## triclinic BiNbO16Sc4Ti3 (P-1)
DFT (r2SCAN) results
net magnetization: 0.00 μ_B/atom

## monoclinic GePd2Sb (P21/m)
DFT (r2SCAN) results
net magnetization: 0.00 μ_B/atom

## tetragonal BaCsFO6Ta2 (P4/mmm)
DFT (r2SCAN) results
net magnetization: 0.00 μ_B/atom

## trigonal Bi2CdO6 (P-31m)
DFT (r2SCAN) results
net magnetization: 0.00 μ_B/atom

## NaTaSi2P4 (R3m)
DFT (r2SCAN) results
net magnetization: 0.00 μ_B/atom

## trigonal AuO4ScZn2 (P-3m1)
DFT (r2SCAN) results
net magnetization: 0.00 μ_B/atom

## trigonal B16CdTi9Tl (P3m1)
DFT (r2SCAN) results
net magnetization: 0.00 μ_B/atom

## monoclinic AgO6Sb2 (C2/c)
DFT (r2SCAN) results
net magnetization: 0.00 μ_B/atom

## Al2SbAs (P63mc)
r2SCAN+rVV10 results
net magnetization: 0.00 μ_B/atom

## tetragonal Cu2La3Sb4 (I-42d)
DFT (r2SCAN) results
net magnetization: 0.00 μ_B/atom

## monoclinic I2Sn2Te (P21/m)
r2SCAN+rVV10 results
net magnetization: 0.00 μ_B/atom

## tetragonal INbO9TiV2 (P4/n)
r2SCAN+rVV10 results
net magnetization: 0.00 μ_B/atom